Compound  Symmetry  Case  Functional  Result
Ca3Sn intermetallic  Pm-3m, #221  -  r²SCAN  shear modulus 31 GPa; E 70 GPa
P3NO9  Cc, #9  -  GW (G0W0@r²SCAN)  computed energy band gap 5.5 eV
kesterite-type Cu2ZnGeS4  -  -  r²SCAN  bulk modulus B 83 GPa
ZnAl2SiO6  P2_1/c, #14  -  r²SCAN  average volume per atom 10 Å³ per atom
yttrium bismuth cobalt sulfide (YBiCoS5)  P1, #1  -  r²SCAN+rVV10  ρ_calc 4.90 g cm⁻³; energy relative to the most stable decomposition products 190 meV atom⁻¹; cohesive energy E_c 4.31 eV per atom
aluminum selenide (Al2Se3)  P3m1, #156  -  r²SCAN+rVV10  total magnetic moment per atom 0.0 μB/atom
SrMn3HfN5  P4/nmm  -  r²SCAN  average volume per atom 12 Å³ per atom
SnTcO4  I41md  (100) surface  r²SCAN  workfunction 5.9 eV